Simulation summary

| Compound | Space group | Method | ΔH_f [eV atom⁻¹] |
|---|---|---|---|
| Al2B2Ca2Mn3Ni3 | #183 | r2SCAN meta-GGA | -0.31 |
| B3BaIr5 | #187 | r2SCAN meta-GGA | -0.31 |